compound  space group  system  functional  result
Pd$_3$Al intermetallic  Fm-3m, No. 225  -  SCAN+rVV10  ΔE$_f$ -0.64 eV/atom
α-oxygen (O)  -  input structure in space group C2/m  DD-RSH-CAM  total magnetic moment per atom 1.00 μB per atom
IrCo$_5$Ni$_4$ intermetallic  P3m1, No. 156  -  SevenNet-0 (machine-learned potential)  average volume per atom 11.4 Å³/atom
W$_2$Pt$_2$AlCu intermetallic  P2$_1$/m, No. 11  ε$_{biax}$ = -3% in the (001) plane  SCAN  DOS near E$_F$ (about ±0.4 eV) 0.414 states/eV per atom